First-principles data

Compound, Space group, System, Theory, Remark, Result
Ge9Sn, No. 82, -1.6% biaxial strain in the (001) plane, GGA-PBEsol, -, cell volume per atom 23.5 Å³/atom
NbV2O6, No. 136, -, r²SCAN, -, ΔHf -2.80 eV atom⁻¹
GdLiS2, No. 166, on the lattice of GdInS2, PBEsol+U+SOC, -, net spin moment 1.74 Bohr magnetons per atom
LaYTa2O8, No. 5, +1% biaxial strain in the (001) plane, r²SCAN, -, maximum distance from Y to its first-shell neighbors 2.501 Å; perpendicular strain ε⊥ along the (001) normal -0.900 %
In2AuSb, Amm2, -, WC, -, average DOS within approximately ±0.2 eV of the Fermi level 0.367 states/eV per atom; average Fermi velocity 8.373 10⁵ m/s
PdCo2PtIn2, P3m1, -, PET-OMat-S (machine-learned potential), -, ΔHf -0.02 eV atom⁻¹
Ta4Ni, I4/m, -, GGA-PBEsol, -, K0 209 GPa
Ru2CoSi, No. 216, -, MACE-MPA-0 (machine-learned potential), doubtful: the cell is unstable against strain in DFT, elastic tensor component C11 197.7 GPa; elastic tensor component C12 288.1 GPa; elastic tensor component C44 9.23 GPa
vacancy-ordered double perovskite Rb2SeBr6, No. 225, -, GGA-PBEsol, -, Poisson's ratio (Hill) 0.276; vL (polycrystal) 2.353 km/s; polycrystalline transverse sound velocity 1.309 km/s; Debye temperature ΘD from the average sound velocity 136.9 K
CdHgZn2Te4, Aem2, Cm order with 62% unlike pairs, r²SCAN, -, hole effective mass (harmonic mean over directions) 0.183 m_e; total energy with respect to the Pm configuration with 46% unlike-atom pairs -2.162 meV per atom
RbMgAs, No. 129, on the lattice of RbMgSb, PET-OMAD-S (machine-learned potential), -, elastic tensor component C11 34.77 GPa; elastic tensor component C12 -1.23 GPa; elastic tensor component C13 -0.26 GPa; elastic tensor component C33 -0.27 GPa; elastic tensor component C44 8.17 GPa
Pb4Se3Te, No. 47, -, r²SCAN, -, ΔE vs. Imm2 order -2.845 meV per atom